{"formula": "VNi2Te3", "sg": "P21/m", "xc": "rVV10", "formation energy [eV per atom]": -0.24}
{"formula": "Sc3Ir2Cu", "sg": "P4/mmm", "case": "v_Sc^0 (8-fold site), 24-atom cell", "xc": "r²SCAN", "density of states within about 0.4 eV of the Fermi level [states/eV per atom]": 0.477}
{"formula": "FePt4Ni3", "sg": "I4/mmm", "case": "(100) surface plane, 3.8 Å film", "xc": "HSEsol", "work function [eV]": 5.19}
{"formula": "In4P2AsSb", "sg": "Cm", "xc": "HSE06", "calculated gap between filled and empty levels [eV]": 0.000}
{"formula": "MAX-phase Mo2GaC", "case": "Zn_Ga, 1 in 8", "xc": "HSE06", "density of states within about 0.4 eV of the Fermi level [states/eV per atom]": 0.422}
{"formula": "Co2Ni3Pd3", "sg": "P2/m", "xc": "EAM (force field)", "bulk modulus [GPa]": 160}
{"formula": "SrTiN2", "sg": "P4/nmm", "case": "(100) surface plane, 5.8 Å film", "xc": "GGA-PBEsol", "ionization energy [eV]": 3.29}
{"formula": "Ga8AlInAs2P8", "sg": "C2", "xc": "MACE-MPA-0 (machine-learned potential)", "formation energy [eV per atom]": -0.41}
{"formula": "ZrMoWO8", "sg": "Cc", "xc": "r²SCAN", "mean distance from Mo to its 5 nearest neighbours [Å]": 1.880, "mean distance from W to its 5 nearest neighbours [Å]": 1.885}
{"formula": "NbCoSi", "sg": "Pnma", "xc": "HSE06", "formation energy [eV per atom]": -0.62}
{"formula": "BaZnAl3", "sg": "I-4m2", "case": "(100) surface plane, 6.7 Å film", "xc": "r²SCAN", "work function [eV]": 3.40}
{"formula": "ZnTa2N4", "sg": "Fd-3m", "xc": "GW (G0W0 from r2SCAN)", "calculated band gap [eV]": 0.85}